DFT results

r²SCAN+U run on HfMoO6Ti in P42nm, tetragonal finished: density = 6.70 g/cm³
r²SCAN run on O10P3Pb2 in Cm, monoclinic finished: density = 5.55 g/cm³
r²SCAN+U run on Co2Fe3Mo5O30Sr10 in P-1, triclinic finished: density = 5.66 g/cm³
r²SCAN+rVV10 run on Bi2In6Ni in P-62m, hexagonal (remark: elastically unstable) finished: density = 8.51 g/cm³
r²SCAN run on LaPPt2Sn in P4/nmm, tetragonal finished: density = 11 g/cm³
r²SCAN run on Rh2Sb2Sr in P4/nmm, tetragonal finished: density = 8.06 g/cm³
r²SCAN run on Ba13Bi11O36 in P-1, triclinic finished: density = 7.71 g/cm³
r²SCAN run on HfLa2O6Zn in R-3, rhombohedral finished: density = 7.77 g/cm³
r²SCAN+rVV10 run on Co4Cs7Se8 in C2/c, monoclinic finished: density = 4.67 g/cm³
r²SCAN+U run on SrCoCmO4 in I4mm, tetragonal finished: density = 8.79 g/cm³, net moment = 0.00 μB per formula unit, formation energy with spin-orbit coupling = -2.627 eV/atom
r²SCAN run on Mg2SbO2(AsO4) in Cmcm finished: density = 4.37 g/cm³
r²SCAN+rVV10 run on Ba2GaMnS5 in Cmc21, orthorhombic finished: density = 4.24 g/cm³
r²SCAN run on Ge3La2PtRh4 in P-4m2, tetragonal finished: density = 9.77 g/cm³
r²SCAN run on Ag6Au in R-3m, rhombohedral (remark: elastically unstable) finished: density = 11.5 g/cm³
r²SCAN+U run on Ag2NiF6 in P42/mnm finished: density = 5.39 g/cm³
r²SCAN run on CoCuPd4 in P4/mmm, tetragonal finished: density = 11 g/cm³